First-principles data

Calculations on TiSi₃C₄ (Amm2) with PBEsol (remark: doubtful) yield an electron effective mass m* of 0.54 mₑ.

Calculations on C₁₀H₁₀O₄Te₂ (P1̄) with SG4 (remark: doubtful) yield an electron effective mass m* of 1.87 mₑ.

With PBEsol, we obtain for ordered PbS₀.₂Te₀.₈ (Imm2) an electron effective mass m* of 0.58 mₑ.

With HSE06+D3(BJ), we obtain for C₁₈H₁₈Cl₂N₂O₂ (P1̄) ((010) in-plane biaxial strain of -3%, no out-of-plane cell relaxation) an electron effective mass m* of 2.50 mₑ.